Calculated properties

1. LaS6Y3 (P2_1/m): SG4 (remark: doubtful: it includes the strain energy of another functional's geometry) formation energy -2.11 eV/atom
2. Bi3InSe6 (P2_1/m): r2SCAN+D4 (remark: doubtful: it includes the strain energy of another functional's geometry) formation energy -0.42 eV/atom
3. C5Si2Sn (I-4): revTPSS (remark: doubtful: it includes the strain energy of another functional's geometry) formation energy 0.43 eV/atom
4. Zr3Pt (Pm-3n): HSE (remark: doubtful: it includes the strain energy of another functional's geometry) formation energy -0.63 eV/atom
5. O3Re (P6/mmm): MACE-MPA-0 (machine-learned potential) formation energy -1.53 eV/atom [observed: O3Re (Pm-3m): formation enthalpy -147 kcal/mol (298 K)]
6. TaW5 (C2/m): GGA-PBEsol formation energy -0.07 eV/atom
7. scheelite-type MoO4Pb: mBEEF formation energy -2.03 eV/atom [observed: formation enthalpy -1051.9 kJ/mol (wulfenite, 298.15 K)]
8. HgSe2Te4Zn5 (P3): WC (remark: doubtful: it includes the strain energy of another functional's geometry) formation energy -0.33 eV/atom
9. Hf3MoS4Se2Te2 (Cm): MS1 (remark: doubtful: it includes the strain energy of another functional's geometry) formation energy -1.02 eV/atom
10. AgCu4Pt2 (R3m): r2SCAN+D3(BJ) formation energy -0.04 eV/atom
11. Ga2Ti2W (P4/mbm): AM05 (remark: doubtful: it includes the strain energy of another functional's geometry) formation energy -0.34 eV/atom
12. Ag3Cu3O2 (P1): BEEF-vdW formation energy -0.14 eV/atom
13. Sn2Si5C6Ge (Cm): GGA-PBEsol formation energy 0.23 eV/atom
14. TiSnS3Se (Imm2): optB88-vdW (remark: doubtful: it includes the strain energy of another functional's geometry) formation energy -0.88 eV/atom
15. La2AsTe (P4/mmm): MACE-MPA-0 (machine-learned potential) formation energy -1.59 eV/atom
16. InPd4Sb3 (Imm2): r2SCAN+SOC (remark: doubtful: it includes the strain energy of another functional's geometry) formation energy -0.47 eV/atom